HSE06 predicts that YScSbAsO8 (I-4m2) has a highest Γ-point phonon frequency of the simulation cell of 918.2 1/cm and a formation energy referenced to the I-4m2 phases of YScAs2O8 and YScSb2O8 of -10.65 meV/atom.